Calculated properties

| Crystal | Case | Method | Remark | E<sub>seg</sub>,min (from a substitutional site in bulk NiSi, negative if bound) [eV] |
|---|---|---|---|---|
| As substitution for Si at the (111) TB in MnP-type NiSi | Γ = 1/1.14 atoms/nm² | DFT-PBEsol | not checked against measurements | -0.27 |